Computed values

formula & space group & method & result & observed \\
\hline
TbCuGe & P63mc & DFT-r2SCAN & D$_{calc}$ 8.55 g/cc; E$_{hull}$ (compound itself excluded from the hull) -60 meV per atom; density of states at the Fermi level 0.22 per eV per atom & - \\
MnCo$_5$ & Cmmm & DFT-r2SCAN & D$_{calc}$ 8.52 g/cc; E$_{hull}$ (compound itself excluded from the hull) 6 meV per atom; cohesive energy (E$_{coh}$) 4.55 eV per atom; density of states at the Fermi level 0.80 per eV per atom & - \\
MnCo6Al5 & Cmmm & DFT-r2SCAN & D$_{calc}$ 6.58 g/cc; E$_{hull}$ (compound itself excluded from the hull) 16 meV per atom; cohesive energy (E$_{coh}$) 4.59 eV per atom; density of states at the Fermi level 0.37 per eV per atom & - \\
Sc$_5$Te$_2$ & Cmcm & DFT-r2SCAN & D$_{calc}$ 4.94 g/cc; E$_{hull}$ (compound itself excluded from the hull) 47 meV per atom; cohesive energy (E$_{coh}$) 4.27 eV per atom; density of states at the Fermi level 0.77 per eV per atom & - \\
Hf$_4$NbC$_5$ & R-3m & DFT-r2SCAN & D$_{calc}$ 11.78 g/cc; E$_{hull}$ (compound itself excluded from the hull) 7 meV per atom; cohesive energy (E$_{coh}$) 8.00 eV per atom; density of states at the Fermi level 0.21 per eV per atom & - \\
Sc$_3$MgIn$_4$ & I4/mmm & DFT-r2SCAN & D$_{calc}$ 5.81 g/cc; E$_{hull}$ (compound itself excluded from the hull) 23 meV per atom; cohesive energy (E$_{coh}$) 3.39 eV per atom; density of states at the Fermi level 0.47 per eV per atom & - \\
Ruddlesden-Popper Sr$_2$TiO$_4$ & - & DFT-r2SCAN & D$_{calc}$ 5.01 g/cc; E$_{hull}$ (compound itself excluded from the hull) -11 meV per atom; cohesive energy (E$_{coh}$) 6.14 eV per atom & density = 4.7 g/cm³ \\
Zr5BN4 & I4/m & DFT-r2SCAN & D$_{calc}$ 6.92 g/cc; E$_{hull}$ (compound itself excluded from the hull) 20 meV per atom; cohesive energy (E$_{coh}$) 7.09 eV per atom; density of states at the Fermi level 0.26 per eV per atom & - \\
Ca3Ir2Ge3 & Cmcm & DFT-r2SCAN & D$_{calc}$ 7.26 g/cc; E$_{hull}$ (compound itself excluded from the hull) 15 meV per atom; cohesive energy (E$_{coh}$) 4.75 eV per atom; density of states at the Fermi level 0.41 per eV per atom & - \\
La$_3$Mg$_3$Ni$_2$ & C2/m & DFT-r2SCAN & D$_{calc}$ 4.99 g/cc; E$_{hull}$ (compound itself excluded from the hull) 22 meV per atom; cohesive energy (E$_{coh}$) 3.47 eV per atom; density of states at the Fermi level 0.72 per eV per atom & - \\
Hf$_4$NbSn$_3$ & I4/mcm & DFT-r2SCAN & D$_{calc}$ 11.40 g/cc; E$_{hull}$ (compound itself excluded from the hull) 12 meV per atom; cohesive energy (E$_{coh}$) 5.60 eV per atom; density of states at the Fermi level 0.66 per eV per atom & - \\
In$_3$CrF$_6$ & Pnnm & r²SCAN+U & D$_{calc}$ 4.73 g/cc; E$_{hull}$ (compound itself excluded from the hull) 23 meV per atom & - \\
Ca2CuGe2 & C2/m & DFT-r2SCAN & D$_{calc}$ 4.53 g/cc; E$_{hull}$ (compound itself excluded from the hull) 6 meV per atom; cohesive energy (E$_{coh}$) 3.77 eV per atom; density of states at the Fermi level 0.31 per eV per atom & - \\
TlSe-type TlInS2 & I4/mcm & DFT-r2SCAN & D$_{calc}$ 6.09 g/cc; cohesive energy (E$_{coh}$) 3.28 eV per atom & - \\
CrBrCl$_2$ & C2/m & r²SCAN+rVV10 & D$_{calc}$ 3.57 g/cc; E$_{hull}$ (compound itself excluded from the hull) 1 meV per atom; cohesive energy (E$_{coh}$) 3.38 eV per atom & - \\
cubic perovskite RbSrCl₃ & - & r²SCAN+rVV10 & D$_{calc}$ 2.63 g/cc; E$_{hull}$ (compound itself excluded from the hull) 96 meV per atom; cohesive energy (E$_{coh}$) 3.94 eV per atom & - \\
NaAg4F5 & I4/m & DFT-r2SCAN & D$_{calc}$ 6.66 g/cc; E$_{hull}$ (compound itself excluded from the hull) 7 meV per atom; cohesive energy (E$_{coh}$) 3.21 eV per atom & - \\
ordered TiGe$_{0.5}$Si$_{0.5}$ & P2$_1$/m & DFT-r2SCAN & D$_{calc}$ 5.32 g/cc; E$_{hull}$ (compound itself excluded from the hull) 15 meV per atom; cohesive energy (E$_{coh}$) 5.19 eV per atom; density of states at the Fermi level 0.24 per eV per atom & - \\
AgNiCo$_3$O$_8$ & R-3m & DFT-r2SCAN & D$_{calc}$ 5.26 g/cc; E$_{hull}$ (compound itself excluded from the hull) 35 meV per atom; cohesive energy (E$_{coh}$) 4.41 eV per atom & - \\
Ba$_3$ZnO$_4$ & R-3c & DFT-r2SCAN & D$_{calc}$ 6.02 g/cc; E$_{hull}$ (compound itself excluded from the hull) 28 meV per atom; cohesive energy (E$_{coh}$) 4.86 eV per atom & - \\
KGe$_3$As$_3$ & Pnma & r²SCAN+rVV10 & D$_{calc}$ 4.51 g/cc; E$_{hull}$ (compound itself excluded from the hull) 13 meV per atom; cohesive energy (E$_{coh}$) 3.43 eV per atom & - \\
GeIrO$_4$ & Cmmm & DFT-r2SCAN & D$_{calc}$ 9.02 g/cc; E$_{hull}$ (compound itself excluded from the hull) 99 meV per atom; cohesive energy (E$_{coh}$) 5.01 eV per atom; density of states at the Fermi level 0.24 per eV per atom & - \\
Sr$_3$Pd$_4$As$_4$ & Pmmm & r²SCAN+rVV10 & D$_{calc}$ 6.99 g/cc; E$_{hull}$ (compound itself excluded from the hull) -2 meV per atom; cohesive energy (E$_{coh}$) 4.25 eV per atom; density of states at the Fermi level 0.30 per eV per atom & - \\
Fe$_5$Co$_4$Ge & C2/m & DFT-r2SCAN & D$_{calc}$ 8.45 g/cc; E$_{hull}$ (compound itself excluded from the hull) 13 meV per atom; cohesive energy (E$_{coh}$) 4.79 eV per atom; density of states at the Fermi level 0.30 per eV per atom & - \\